Simulation summary

Within revPBE, the (001) facet of Pt2Mo-type Ni2V [Immm] (15.0 Å thick film) is found to have a calculated energy band gap of 0.0 eV.
rhombohedral AlLiS2 [R3m] was studied in DFT-PBE, where its calculated energy band gap equals 1.5 eV.
Within DFT-PBEsol, the (110) facet of L10 CuNi (13.8 Å thick film) is found to have a calculated energy band gap of 0.0 eV.
Within DFT-HSE06, the (111) facet of L12 SnPd3 [Pm-3m] (7.0 Å thick film) is found to have a calculated energy band gap of 0.0 eV.